Calculated properties

## monoclinic HfO$_2$(001) after fluorination, with 7.6 F atoms/nm² in bridge sites, surface Hf atom (bonded to 4 O and 2 F, and to O of the adsorbate; 1.1 Å below the adsorbate-free surface's top heavy atom) beside intact adsorbed O3, adsorbed at an areal density of 0.95/nm²
HSE06 ΔSCF on r2SCAN+rVV10 geometries results
remark: its lab check passed, but had no case like this; one of several forms of this termination; the surface is metastable, as it has a lower form; less sure for a transition metal in a compound
ΔE$_B$(Hf 4f7/2) relative to the substrate line: 0.20 eV